We ran r2SCAN on AlLa3 (Pm-3m, no. 221) and found that its cell volume per atom is 31.0 Å³ per atom.
We ran r2SCAN on a (310) slab of HfNi2Zr2 (P4/mbm, no. 127) (no spin) and found that its specific surface energy is 1.96 J/m2.
We ran r²SCAN, for its lowest face on Li2Ir (P63/mmc) and found that its surface energy γ is 0.79 J/m2 and its work function Φ is 4.03 eV.
When HoPdSb (Pnma, no. 62) is calculated with HSE06 (remark: 4f levels left out), the calculated band gap is 0.00 eV.
We ran r²SCAN+rVV10 on Ba2PdSi3 (Pmm2, no. 25) and found that its heat of formation is -0.64 eV/atom.
We ran r2SCAN on a (001) slab of AuB4Ni5 (C2/m, no. 12) (slab: large) and found that its adsorption energy E_ads of H at the r2SCAN level is -0.64 eV, its adsorption energy E_ads of S at the r2SCAN level is -1.86 eV and its hydrogen adsorption energy minus sulfur adsorption energy with the r2SCAN meta-GGA functional is 1.22 eV.
Measurements on La2Mo3O12 (C2/c) find a density of 4.77 g/cm³ (289 K). When La2Mo3O12 (C2/c, no. 15) is calculated with r2SCAN, the ρ is 4.87 g/cm³, the decomposition energy ΔEd (compound minus competing phases) is -7 meV per atom and the crystal binding energy relative to isolated atoms is 6.20 eV/atom.
When MoSe14V6 (R3, no. 146) is calculated with HSE06, the calculated band gap is 0.82 eV.
When I2Mg2S (P-3c1, no. 165) is calculated with HSE06, the calculated direct gap Eg^dir is 3.63 eV.
When the (101) surface of NaGaO2 (Pnma) is calculated with r²SCAN+rVV10, the ionization potential is 4.07 eV.
When PoTe5Y4 (F222, no. 22) is calculated with HSE06, the calculated band gap is 1.05 eV.
When Ba3MoO6 (P2_1/c, no. 14) is calculated with r²SCANh, the heat of formation is -2.77 eV/atom.
When the (101) surface of α-SnS (Pnma) is calculated with r²SCAN+rVV10, the specific surface energy is 0.27 J/m2.
When Be2CaGe2 (I4/mmm, no. 139) (no spin) is calculated with r2SCAN, the heat of formation is -0.29 eV/atom.
When Bi2O6W (Aea2, no. 41) is calculated with HSE06, the calculated direct gap Eg^dir is 3.32 eV.
We ran DD-RSH-CAM on AlBeO4Sc (Pnma, no. 62) and found that its calculated DD-RSH-CAM minimum direct gap minus fundamental gap is 0.00 eV.
We ran the study of a defect (r²SCAN+rVV10, against HSE06's band edges) on a Sb atom occupying a Te lattice site (Sb_{Te}) in AlLiTe2 (I-42d, no. 122) and found that its ΔEf of the defect at midgap under optimal growth conditions for its formation is 0.98 eV.
We ran r2SCAN on FeIr2Ti (Fm-3m, no. 225) and found that its maximum local magnetic moment is 3.35 μB, its volume magnetization μ0M is 0.88 T and its absolute value of the spin polarization at EF is 58 %.
When Ho2Ir2ScSi3 (Cmcm, no. 63) is calculated with r2SCAN, the bulk modulus K is 136 GPa.
When AlMgN3Si (Cc, no. 9) is calculated with r2SCAN, the cell volume per atom is 10.5 Å³ per atom.
We ran r2SCAN on a (111) slab of As14Ga10GeZn3 (C2, no. 5) and found that its specific surface energy is 0.76 J/m2.
We ran r2SCAN on half-Heusler FeNbSb and found that its heat of formation is -0.26 eV/atom.
We ran r2SCAN on a (001) slab of AcS4Y2 (Cmcm, no. 63) and found that its specific surface energy is 0.75 J/m2.
When the (1-11) surface of ScTi5N4 (P-1) is calculated with PBEsol, the specific surface energy is 2.47 J/m2.
When MgBe4Se5 (I-4) is calculated with r²SCAN+rVV10, the ρ is 4.04 g/cm³, the decomposition energy ΔEd (compound minus competing phases) is 40 meV per atom and the crystal binding energy relative to isolated atoms is 4.09 eV/atom.
We ran HSE06 on AuScS2 (R-3m) and found that its heat of formation is -1.38 eV/atom.
We ran r2SCAN on AgHg2Sc5 (I4/mcm, no. 140) (remark: the magnetic order is undecided) and found that its total magnetic moment per atom is 0.30 μ_B/atom.
We ran r2SCAN on KNaSr2Ti2Ta2N8 (P4mm) and found that its ρ is 5.49 g/cm³, its decomposition energy ΔEd (compound minus competing phases) is 64 meV per atom and its crystal binding energy relative to isolated atoms is 5.62 eV/atom.
We ran r2SCAN on a neutral Ni vacancy in NiIr4Ga3 (I4/mmm) and found that its M_tot(with vacancy) − M_tot(pristine) is -1.28 μB.
When Ge2O8TiZn2 (Cmc2_1, no. 36) is calculated with r2SCAN, the shear modulus G is 81.3 GPa and the modulus of elasticity is 211 GPa.
When Ge2Na2Se5 (Cmcm, no. 63) is calculated with r²SCAN+rVV10, the bulk modulus K is 21 GPa.
We ran HSE06 on HfMg2O8RhTa (C2, no. 5) and found that its total magnetic moment per atom is 0.00 μ_B/atom.